First-principles data

| formula | symmetry | functional | remark | largest local moment [μB] | μ_0M_s [T] | abs((N_↑ − N_↓)/(N_↑ + N_↓)) at EF [%] | energetic preference for ferromagnetism over the lowest-lying alternative ordering [meV per magnetic atom] |
|---|---|---|---|---|---|---|---|
| Bi2W10Ti4KRb | P4/nmm | r2SCAN+rVV10 | the magnetic order is undecided | 1.52 | 0.06 | 6 | 0.0 |